| Formula | Case | Method | Remark | Result |
|---|---|---|---|---|
| (Gd, Nb) co-doped monoclinic Hf₀.₅Zr₀.₅O₂ (P21/c) with 12.5% Gd and 12.5% Nb on the cation sites | unstressed, disorder represented by a single Hf₁₂Zr₁₂Gd₄Nb₄O₆₄ quasirandom cell | r²SCAN+rVV10 | - | effective coordination number of Nb 6.3; mean bond length around Nb 2.042 Å; effective coordination number of O 3.3; mean bond length around O 2.133 Å |
| HfO₂ in the monoclinic P21/c phase, Nb substituting on 12.5% of cation sites and N on 6.25% of anion sites | unstressed, disorder represented by a single Hf₂₈Nb₄O₆₀N₄ quasirandom cell | r²SCAN+rVV10 | - | effective coordination number of Nb 6.5; mean bond length around Nb 2.069 Å; effective coordination number of Hf 6.7; mean bond length around Hf 2.126 Å; effective coordination number of O 3.4; mean bond length around O 2.120 Å |
| perovskite phase of KNbO₃ | (001) film at +1% biaxial strain, space group Amm2 | r²SCAN+rVV10 | not checked against measurements | effective coordination number of Nb 5.3; maximum deviation of niobium from its ideal crystallographic position 0.20 Å; maximum deviation of oxygen from its ideal crystallographic position 0.02 Å |